Computed values

When Ag2CuSbSe4 (I-4) is calculated with r²SCAN, the volume is 26 Å³/atom. We ran GGA-PBEsol on tetragonal LuNi$_2$Si$_2$ (I4/mmm) (+1% [100] uniaxial strain) and found that its volume is 14 Å³/atom. When tetragonal MgHgSi$_2$P$_4$ (I$\bar{4}$) is calculated with PET-MAD-S 1.6+D3(BJ) (machine-learned potential), the volume is 21 Å³/atom. When hexagonal Sr$_3$ZnGe$_3$Si$_2$ (P$\bar{6}$2m) is calculated with PBEsol+D3(BJ), the volume is 22 Å³/atom. We ran PET-OMat-S (machine-learned potential) on tetragonal MgYScPt$_2$ (I$\bar{4}$m2) ((001) biaxial strain, ε = +0.5%) and found that its volume is 21 Å³/atom. We ran GGA-PBEsol on hexagonal Ti$_2$CP (P6$_3$/mmc) and found that its volume is 12 Å³/atom. When MgZnSe2 (P-4m2) (at 2 GPa) is calculated with PET-OMat-S (machine-learned potential), the volume is 24 Å³/atom. We ran r²SCAN on Zn2Ga2Sn2BiSb5 (C2) and found that its volume is 31 Å³/atom.